Fe4Ir2GaGe [P-4m2], neutral Ga vacancy, 32-atom cell by r²SCAN → mean density of states in a window of roughly ±0.4 eV centred on E_F 0.543 states/eV per atom, spin polarization near E_F -37.92 %, cell spin magnetic moment 45.01 μB, largest single-site spin moment (m_max) 3.034 μB
delta′-NTi2 by LDA → mean density of states in a window of roughly ±0.2 eV centred on E_F 0.425 states/eV per atom
K3NbSe2Te2 [Fmm2, No. 42], (110) surface, 8.1 Å thin film by HSE06 → specific surface energy 0.2 J m⁻²
MgZn2SSe2 [P3m1], (11-20) surface, 4.0 Å film by optPBE-vdW → ionization potential 6.1 eV
intermetallic AgIn4 [I4/m, No. 87], (001) surface, 7.3 Å thin film by r²SCAN (remark: doubtful: the cell's symmetry or starting geometry may have kept it from a lower structure) → mean density of states in a window of roughly ±0.2 eV centred on E_F 0.460 states/eV per atom
rutile TiO2 [P42/mnm], Ir substituting for Ti, 1 in 8 by PBEsol+SOC (remark: doubtful) → cell spin magnetic moment 0.405 μB, largest single-site spin moment (m_max) 0.227 μB, highest atom-resolved orbital moment m_L in absolute value 0.316 μB
Mg3OSe5Zn3 [R32, No. 155] by r²SCAN → mean atomic volume 22 Å³/atom
intermetallic TaNb6Mo2 [C2/m, No. 12], (100) surface, 19.5 Å thin film by HSEsol → mean density of states in a window of roughly ±0.2 eV centred on E_F 0.852 states/eV per atom